Calculated properties

* H3CO–Si–O–Si–SH dimers: VASP (PBE, half hole) O 1s chemical shift 0.15 eV, Si 2p binding energy shift of the right atom 1.33 eV
* +2% strained H-Si(O)(O)-S-Si-OH dimer: VASP (PBE, half hole) O 1s chemical shift 0.06 eV, Si 2p binding energy shift of the right atom 1.40 eV
* H₃CO–Si–Si–Cl surface dimer: VASP (PBE, initial state) O 1s chemical shift -0.22 eV, Si 2p core-level shift of the left atom 0.43 eV, Si 2p binding energy shift of the right atom 0.62 eV
* HO–Si–Si(O)–NH₂ dimer structure (applied strain: +1%): Quantum ESPRESSO (PBE, equivalent core) O 1s chemical shift -0.08 eV, Si 2p core-level shift of the left atom 0.79 eV, Si 2p binding energy shift of the right atom 1.03 eV
* HO-Si-NH-Si(O)-Cl dimer configuration: VASP (PBE, half hole) O 1s chemical shift -0.53 eV, Si 2p core-level shift of the left atom 1.32 eV, Si 2p binding energy shift of the right atom 2.01 eV
* H2N–Si(O)(O)–NH–Si(O)–OH dimers: VASP (PBE, initial state) O 1s chemical shift -0.48 eV, Si 2p binding energy shift of the right atom 0.63 eV
* H–Si(O)(O)–O–Si(CH₂)–CH₃ dimer under +0.5% strain: VASP (PBE, half hole) O 1s chemical shift -0.20 eV, Si 2p binding energy shift of the right atom 1.29 eV
* H₃CO–Si(μ-O)Si(O)(O)–F dimer structure subjected to +1% strain: VASP (PBE, initial state) O 1s chemical shift -0.31 eV, Si 2p binding energy shift of the right atom 1.92 eV